First-principles data

Ni at the Σ5 (310)[001] symmetric tilt grain boundary in fcc Cu, substituting for Cu 2.1 Å from the boundary plane, one solute atom per 0.81 nm² / r2SCAN (remark: this method missed its lab check) / dopant or impurity segregation energy, bulk Cu substitutional site as zero (negative if trapped): 0.04 eV
Ti at the coincidence interface of Cu(111) with Ti-terminated TiN(111), substituting on the most open Cu site, one solute atom per 0.66 nm², matched at 4:3 surface cells, rotated by 30°, TiN strained by -2.4% and -2.4% / r2SCAN (remark: not checked against measurements; an idealized interface, with no sites tried inside the TiN) / dopant or impurity segregation energy, bulk Cu substitutional site as zero (negative if trapped): -0.25 eV
Ag at the coincidence interface of Cu(111) with Ta-terminated WC-type TaN(0001), substituting on the most open Cu site, one solute atom per 0.66 nm², matched at 4:3 surface cells, rotated by 30°, TaN strained by -0.6% and -0.6% / r2SCAN (remark: not checked against measurements; an idealized interface, with no sites tried inside the TaN) / dopant or impurity segregation energy, bulk Cu substitutional site as zero (negative if trapped): 0.10 eV